Simulation summary

amorphous In-Ga oxide (In:Ga = 1:2), Ga atom (neighbours O at 1.86, 1.87, 1.88, 1.95 and 2.06 Å; nearest metal Ga at 3.02 Å), defect-free, quenched sample 8 / r²SCAN ΔSCF (remark: not checked against measurements; a learned potential made the glass) / EB(Ga 2p) − ⟨EB(Ga 2p, defect-free film)⟩: -0.27 eV
a-Ga-Zn-O (cation ratio Ga:Zn = 2:1), Ga atom (neighbours O at 1.83, 1.84 and 1.91 Å; H at 1.64 Å; nearest metal Zn at 3.16 Å; 1.64 Å from the defect) at interstitial H (charge -1; as H on metal; nearest metals Ga at 1.6 Å, Zn at 1.8 Å, Zn at 3.0 Å, Ga at 3.4 Å and Ga at 3.4 Å) / HSE06 ΔSCF on r²SCAN geometries (remark: not checked against measurements; a learned potential made the glass; usually not the lowest form at this charge; without the cell's charged background, about 0.2 eV higher per unit of positive charge) / EB(Ga 2p) − ⟨EB(Ga 2p, defect-free film)⟩: -0.45 eV